At the DFT-PBEsol level, Hf4N (Pm-3m, no. 221) (-0.75% uniaxial strain along [001]) shows a lowest optical phonon at the zone centre (negative if imaginary) of 120.2 cm⁻¹.
At the DFT-PBEsol level, Ba2Cu2CoO2S2 (I4/mmm, no. 139) (at 3 GPa) shows a lowest optical phonon at the zone centre (negative if imaginary) of 81.77 cm⁻¹.
At the GAM level, SrMgTl2Cl6 (R-3, no. 148) shows a lowest optical phonon at the zone centre (negative if imaginary) of 20.90 cm⁻¹, a mean electronic relative permittivity of 3.128, a long-wavelength refractive index (mean over directions) of 1.768 and a birefringence (extraordinary less ordinary index) of -0.027.
At the SevenNet-l3i5 (machine-learned potential) level, GaBiS4 (Cmmm, no. 65) shows a lowest optical phonon at the zone centre (negative if imaginary) of -74.14 cm⁻¹.
According to DFT (LDA), MgTiIrRh (F-43m, no. 216) has a lowest optical phonon at the zone centre (negative if imaginary) of 187.4 cm⁻¹.
According to DFT-PBEsol, Ti2SbS (R3m) has a lowest optical phonon at the zone centre (negative if imaginary) of 151.5 cm⁻¹, a resistivity from phonons at 300 K (in the basal plane) of 26.92 μΩ cm, a resistivity from phonons at 300 K (along c) of 27.34 μΩ cm, an electron-phonon coupling constant λ of 0.406 and an electrons' mean free path at 300 K of 5.096 nm.
At the DFT-r2SCAN level, W8NbMo (P-1, no. 2) (-1.5% biaxial strain in the (001) plane) shows a lowest optical phonon at the zone centre (negative if imaginary) of 140.6 cm⁻¹.
At the HSE03 level, LaZn4In (Cmmm, no. 65) shows a lowest optical phonon at the zone centre (negative if imaginary) of 56.18 cm⁻¹.